First-principles data

At the MACE-MPA-0 (machine-learned potential) level, Fe₂UP₂ [P4/nmm, No. 129] (ε_biax = +0.5% in the (001) plane) shows a volume of 13.5 Å³/atom. At the PBEsol level, Sn₃As₄ [P-43m, No. 215] (pressurized to 1 GPa) (remark: without LO-TO splitting) shows a highest zone-center phonon of 224 cm-1.